am-HfO2 with a surface OH concentration of 6.7 per nm², Cl atom (in ClOS; bonded to S; accepting an H bond from O) of reacted SOCl2 (split into ClO2S (with O from the slab, on Hf) and Cl (on Hf)), surface coverage 0.84 nm⁻² / PBEsol ΔSCF on r2SCAN+rVV10 geometries (remark: its lab check passed, but had no case like this; one small patch, and a learned potential made the glass; other products may be lower) / binding energy E_b of the chlorine 2p3/2 level with respect to the vacuum level of the surface without adsorbates (calibrated to one measured line): 202.85 eV
Cl_Sc substitutional defect at the Al3Sc(111)/Ti(0001) coincidence-lattice interface, interfacial solute density of one atom per 0.87 nm², 1:4 surface cells in coincidence at 0°, titanium layer strained by -1.6% and -1.6% / r²SCAN (remark: this method missed its lab check; an idealized interface, with no sites tried inside the Ti; the conductor would break within itself first) / Rice-Wang change in work of separation per solute atom, solute on the Ti fracture surface (negative if embrittling): -1.54 eV / ΔW_sep per unit area, solute staying with the Ti slab on separation: -0.28 J/m^2
gas-phase reaction Hf(CF3)(OMe)3 → Hf(CF3)(OMe)2 + OMe / PBE0-D3(BJ) / reactant Hf-O distance to the leaving group: 1.898 angstrom / total Wiberg-Mayer bond index to the leaving ligand: 1.04 / relaxed force constant (1/compliance constant) of the scissile bond: 434 N/m / q_Bader(leaving ligand) in the reactant: -0.64 e / vertical electronic dissociation energy (unrelaxed fragments): 533 kJ/mol
the gas-phase dissociative ionization e⁻ + WBr6 → WBr5 + Br⁺ + 2 e⁻ / PBE0-D3(BJ)//ωB97X-D3(BJ) (remark: not checked against measurements; includes a large, rough spin-orbit shift) / 0 K thermochemical threshold energy: 13.20 eV
WF6/m-ZrO2(-111) adsorption system, fluorinated surface with 18.0 fluorine atoms/nm², molecular adsorption, coverage 0.75 nm⁻² / r2SCAN+rVV10 (remark: not checked against measurements; the surface is metastable, as it has a lower form) / E_slab+ads − E_slab − E_ads,free: -0.51 eV
amorphous SiO2 with 4.1 OH per nm², reaction MoF6 → MoF5* + F* at a full inhibitor layer of (dimethylamino)trimethylsilane (bound by SiMe3(NMe2) + H* → SiC3H9* + C2H7N; 2.8 per nm²), less one molecule per cell,, 1.45 nm² cell, gas at 10 Pa / transition-state theory on r2SCAN+rVV10 (remark: not checked against measurements; an unconfirmed saddle; one patch of a glass that a learned potential made; the slab has a lower form; with estimated vibrations) / log10(A / s⁻¹) for the reaction from the adsorbed state at 400 °C: 11.2 / log10 k_fwd (k_fwd in s⁻¹, adsorbed reactant) at 400 °C: 7.7
the reaction RuO(tmm)* → RuO* + tmm* on Ru(10-15), tmm: trimethylenemethane / harmonic transition-state theory on optB88-vdW//rev-vdW-DF2 (remark: the same calculation in rev-vdW-DF2 missed its lab check on barriers) / log10(k_f/s⁻¹) at 200 °C: 6.8 / log10(k_f/s⁻¹) at 300 °C: 7.9 / log10(k_f/s⁻¹) at 400 °C: 8.7 / log10 of the reverse rate constant in s⁻¹ at 300 °C, per site at unit coverages: 7.2
NO adsorbed at the (011) face of PtSi with Si termination (axis convention b < a < c) / detailed balance with unit sticking on optB88-vdW//rev-vdW-DF2 (remark: the same calculation in rev-vdW-DF2 missed its lab check on binding energies) / log10 of the rate constant for desorption in s⁻¹ at 200 °C: 2.4 / log10 of the rate constant for desorption in s⁻¹ at 300 °C: 4.9 / log10 of the rate constant for desorption in s⁻¹ at 400 °C: 6.6
O_P in single-layer phosphorene without substrate / rev-vdW-DF2 (remark: such values missed their lab check) / ε(0/+1) − E_v: -0.24 eV / E_c − ε(0/+1): 1.02 eV / defect level ε(+1/0) with respect to the vacuum level: -5.39 eV / ε(−1/0) − E_v: 0.66 eV / E_c − ε(−1/0): 0.12 eV / defect level ε(0/-1) with respect to the vacuum level: -4.50 eV
the second transition state in the aqueous oxidation of the Si-H bond of Si(SiH3)(NH2)(OH)-H (a cluster model of silicon with nitrogen) by peracetic acid, 3 further explicit waters, etchant at 1 mol/L, multistep oxidation; at this point: H-O forms, Si-H breaks and O-O breaks / ωB97M-V/SMD//B3LYP-D4 / WBI(Si–H_leaving): 0.57 / intrinsic atomic orbital partial charge on the central silicon atom: 1.25 e / IAO charge on the leaving H: -0.16 e
the gas-phase dissociative electron attachment e⁻ + TiOI2 → TiOI + I⁻ / r2SCAN-D4//ωB97X-D3(BJ) (remark: not checked against measurements) / 0 K thermochemical threshold energy: 0.23 eV
amorphous Al2O3 film surface with an areal OH density of 7.2/nm², MoOCl4 adsorbed on a full inhibitor layer of ethanol (bound by EtOH + OH* → C2H5O* + H2O; 5.4 per nm²), lateral cell area: 1.11 nm² / r2SCAN+rVV10 (remark: not checked against measurements; one patch of a glass that a learned potential made; the slab has a lower form) / energy change on adsorption of the intact molecule (negative if bound): -0.52 eV
initially unpassivated, dimerized silicon (100) in the buckled p(2×2) structure, after adsorbing 10.2 hydrogen atoms per nm², lateral cell area of 1.18 nm² / HSE06//r2SCAN+rVV10 (remark: a rebuilt layer, which a real surface needn't reach; r2SCAN+rVV10 missed its lab check on level shifts) / vacuum potential energy step change from the unmodified surface, relative to the deep-slab potential: -0.37 eV
gaseous SOF, name: fluorooxosulfur / ωB97X-D3(BJ) / ZPVE: 0.154 eV
polar Pca2₁ HfO2 containing Mg on 3.12% of cation sites together with compensating O-site vacancies on 1.56% of O sites, biaxially strained (-2%) (111) film, single Hf31MgO63 SQS, coherent polarization reversal through the tetragonal structure / r²SCAN (remark: not checked against measurements) / energy barrier to polarisation reversal, ΔE_b: 56.6 meV per formula unit / E_reversed − E_initial (dopants fixed in place): 12.3 meV per formula unit / spontaneous polarization P_s (half the switched charge along c): 51.5 μC/cm²
Al in place of one Si atom 5.1 Å below the Si-terminated C49-TiSi2(021) surface, axes a < c < b / rev-vdW-DF2 (remark: the real surface would probably be partly covered by its own adatoms) / z(Al) − z(top atoms of clean surface): -5.09 angstrom / off-site displacement of Al: 0.02 angstrom / r(Al–nearest Si): 2.54 angstrom / r(Al–nearest Ti): 2.70 angstrom / Al Bader charge: 1.10 e / maximal displacement magnitude among host atoms: 0.07 angstrom
low-density a-InGaZnO4 (ρ = 5.53 g/cm³), O atom (bonded to 2 Ga and 1 Zn; 3.33 Å from the defect) at an O vacancy holding one H (charge -1; as H on metal; the missing O was bonded to 1 Ga and 3 Zn; nearest metals Zn at 2.0 Å, Ga at 2.2 Å, Zn at 2.5 Å, Zn at 2.5 Å and Zn at 2.7 Å) / HSE06 on r2SCAN geometries (remark: such values missed their lab check; a learned potential made the glass; it may ionize in a larger cell; metals trap two of the electrons, and in HSE06 such forms are almost never as stable as charge +1) / ¹⁷O QCC (C_Q): 5.67 MHz
2H-WSe2 (P63/mmc) substitutionally doped with arsenic to 3.2×10²⁰ cm⁻³ (1% of the selenium sites), ordered uncharged dopants in a bulk layered crystal, r2SCAN+rVV10-optimized lattice of the undoped material, spin-orbit effects ignored / TASK on r2SCAN+rVV10 geometries (remark: the same calculation in HSE06 missed its lab check) / computed ΔE_g (undoped host, same hole density, jellium background): 0.002 eV
H at the Σ17 (410)[001] symmetric tilt grain boundary in fcc Cu, number of solute atoms per unit GB area = 1.26 nm⁻² / r²SCAN (remark: this method missed its lab check) / most negative segregation energy among the sites, from the most stable site in bulk Cu (negative = attractive): -0.27 eV
F in place of one N atom in the top plane of the N-terminated ε-TaN(10-11) surface / rev-vdW-DF2 (remark: this method missed its lab check on pure metals; metastable, as the impurity lies lower away from the site) / substitution energy (F taken from gaseous HF minus ½ H2, N returned to gaseous NH3 minus 3/2 H2): 0.66 eV / ΔE_seg (this site minus the equivalent site at 4.8 Å depth): -3.03 eV
a-SiN:H ([H] = 20 at.%, cell composition Si44N62H26), reaction Si-N + H2S → Si-SH + H-N of one molecule with one Si-N bond, at one 1.79 Å bond picked for a low transition state, for a low product and as typical, with the attacked Si bonded to 1 H and 3 N, and the leaving N to 1 H and 2 Si at angles of 109° and 136° to the bond / PBE0-D3(BJ) on r2SCAN+rVV10 geometries (remark: not checked against measurements; the glass is a bond-switching model; includes a lasting rearrangement of the glass) / relative energy ΔE of the reactant complex (free gas + empty glass = 0): -0.21 eV
MgO (magnesium oxide) in Fm-3m, Sb-for-Mg substitution, charge state +3, free-carrier scattering neglected, defect concentration 1 × 10²⁰ cm⁻³, T = 300 K, RTA / r2SCAN + T-matrix and Boltzmann transport (remark: this method missed its lab check on dopants that give free carriers; the defect's scattering is probably a little low) / ν at 50% cumulative κ_L: 6.1 THz / mean free path below which phonons carry 50% of the heat: 24 nm
(0001) surface of β-Si3N4 with NH2 and NH coverages of 6.0 and 6.0 nm⁻², N atom (in C4H15HfN4; bonded to 2 H and N; accepting an H bond from N) of the adsorbed product of the step N-Hf(NMe2)3* + N2H4 → N-Hf(NMe2)2(NHNH2)* + HNMe2 (earlier: Hf(NMe2)4 binds at N-H and loses NMe2 as HNMe2), surface coverage 0.67 nm⁻² / r2SCAN ΔSCF on r2SCAN+rVV10 geometries (remark: not checked against measurements; the product may have lower forms) / N 1s BE shift (reference: N attached to N and 2 H in N2H4 vapor): -2.18 eV / ΔBE_initial-state(N 1s) vs. N bonded to 2 H and N in N2H4(g): -0.25 eV / core-hole screening contribution to the N 1s binding energy shift with respect to N bound to 2 H and another N in gaseous N2H4: -1.93 eV
amorphous oxide with a metal composition of In:Ga:Zn = 1:3:6, In atom (bonded to 5 O and 1 H; to 6 O without the defect; 2.05 Å from the defect) at an O vacancy holding one H (charge +1; as H on metal; the missing O was bonded to 2 In, 1 Ga and 1 Zn; nearest metals In at 1.8 Å, Zn at 2.2 Å, Ga at 2.2 Å, In at 2.5 Å and Zn at 3.4 Å) / r²SCAN (remark: not checked against measurements; a learned potential made the glass; includes a lasting rearrangement of the glass; without the cell's charged background, about 0.2 eV higher per unit of positive charge; with the core hole its sign may differ) / initial-state ΔBE(In 1s) vs. the In mean in the defect-free film: -0.19 eV / initial-state indium 1s core-electron binding energy minus that of the same atom without the defect: 0.13 eV